Computed values

According to HSE06 hybrid DFT, a Si dangling bond (backed by three N) near the interface of Si3N4 on the polar faces of GaN (5.1 Å into the amorphous Si3N4 from interface 2, the N face, (000-1), of GaN against Si3N4, total charge 0, reaction: Si• + HF → Si-F + H) (remark: one path at one site in one model; not checked against measurements) has a ΔE_FS vs. DB⁰ + HF(g) of -0.33 eV and a reaction energy for infinitely separated reactants and products of -0.54 eV.

According to RPBE, As_2O≡Ga• near Al2O3 on cation-terminated In0.5Ga0.5As(001) (0.5 Å into the In0.5Ga0.5As from interface 2, the lower cation-terminated (001) face of In0.5Ga0.5As against Al2O3, total charge 0, reaction: among the atoms of Ga• + HF, a step that breaks In-As, In-F, Al-O and O-H and forms Ga-F, In-H and Al-F) (remark: one path at one site in one model; the products have a lower arrangement; not checked against measurements) has a ΔE_FS vs. DB⁰ + HF(g) of 0.61 eV.